First-principles data

Within r2SCAN + T-matrix and Boltzmann transport, Rh on In's site in ZnInGaO4 (space group R3m) (ordered model, neutral, 1e20 defects/cm³) (remark: this method missed its lab check; the real, disordered material conducts heat much less well) is found to have a mean phonon-defect scattering rate (0.5 THz) of 0.0037 ns⁻¹, a mean phonon-defect scattering rate (1 THz) of 0.059 ns⁻¹, a mean phonon-defect scattering rate (1.5 THz) of 0.33 ns⁻¹, a mean phonon-defect scattering rate (2 THz) of 1.1 ns⁻¹, a mean phonon-defect scattering rate (3 THz) of 29 ns⁻¹ and a mean phonon-defect scattering rate (4 THz) of 30 ns⁻¹.
Within PBEsol (partly with r2SCAN force constants) + T-matrix and Boltzmann transport, Cu on Ga's site in zinc-blende GaSb (space group F-43m) (charge -2, no free-carrier scattering, 1e20 defects/cm³) (remark: the same calculation in r2SCAN missed its lab check on dopants that give free carriers; the defect's scattering is probably a little low; the host's gap nearly or wholly closes in this functional) is found to have a mean phonon-defect scattering rate (0.5 THz) of 0.039 ns⁻¹, a mean phonon-defect scattering rate (1 THz) of 1.2 ns⁻¹, a mean phonon-defect scattering rate (1.5 THz) of 10 ns⁻¹, a mean phonon-defect scattering rate (2 THz) of 9.8 ns⁻¹ and a mean phonon-defect scattering rate (3 THz) of 1.5 ns⁻¹.